Simulation summary

RPA@r2SCAN run on IrGe2 (P6/mmm) finished: relative energy vs. the Fm-3m polymorph = 818.4 meV per atom